DFT-r2SCAN predicts that O_i defect in amorphous In-Zn oxide, cation ratio In:Zn = 1:2 (at a site where it rests at charge 0 as a peroxide ion, with O bonded to Zn at 1.97 Å, Zn at 2.08 Å, and O bonded to In at 2.13 Å, In at 2.23 Å, Zn at 2.42 Å) (remark: a learned potential made the glass; not checked against measurements, and a related check on crystals missed; a single hole may be bound too weakly; one site in one model; includes a lasting rearrangement of the glass) has an E_c − ε(-/2-) of 0.60 eV and an ε(-/2-) − E_v of 0.36 eV.